compound  symmetry  case  measured  functional  result
Al₄ScInN₆  P3m1, No. 156  -  -  PBEsol  a-axis lattice constant 3.237 Å; unit-cell parameter c 15.69 Å; mass density 4.101 g cm⁻³; avg. NN distance rNN 1.923 Å
MnLi₂NaF₆  P2₁/c, No. 14  -  -  PBE+U  a-axis lattice constant 5.366 Å; b-axis length 5.300 Å; unit-cell parameter c 9.474 Å; lattice angle β of the conventional cell 120.4 deg
niobium pentoxide  Cmmm, No. 65  +0.8% [100] uniaxial strain  unstrained Nb2O5 (phase not stated): density = 4.6 g/cm³ (given as specific gravity)  PBEsol  a-axis lattice constant 3.861 Å; b-axis length 12.98 Å; unit-cell parameter c 3.854 Å; mass density 4.572 g cm⁻³; avg. NN distance rNN 1.934 Å; min. O–1NN distance 1.899 Å
PZT 50/50  P4mm, No. 99  +2.25% [110] uniaxial strain  -  PBE  a-axis lattice constant 5.728 Å; unit-cell parameter c 4.358 Å; mass density 7.546 g cm⁻³; avg. NN distance rNN 2.050 Å; min. Zr–1NN distance 1.975 Å; maximum first-shell Zr–neighbour separation r_max 2.136 Å